Calculated properties

Task: estimate the r²SCAN result for CsBaCrN3 (Cmce).
Answer: formation energy per atom -0.67 eV atom⁻¹

Task: estimate the r²SCAN result for FeCr₂Te₄ (#12).
Answer: formation energy per atom -0.31 eV atom⁻¹

Task: estimate the GGA-PBEsol result for Ca5Sm2Rh (R-3m).
Answer: formation energy per atom -0.15 eV atom⁻¹

Q: What does r²SCAN give for AgCd₃ (#139)?
A: The formation energy per atom is -0.01 eV atom⁻¹.
As measured, AgCd3 (P63/mmc) has a formation enthalpy of -20 kJ/mol (298 K).

Q: What does HSEsol give for OsGa2 (Fddd)?
A: The formation energy per atom is -0.31 eV atom⁻¹.

Task: estimate the r²SCAN result for Hf₃Se (#63).
Answer: formation energy per atom -0.64 eV atom⁻¹

Q: What does r2SCAN+U give for Ni₂In₂O₇ (#227)?
A: The formation energy per atom is -1.29 eV atom⁻¹.

Q: What does r²SCAN give for Mo₅NiSi₂ (#115)?
A: The formation energy per atom is -0.17 eV atom⁻¹.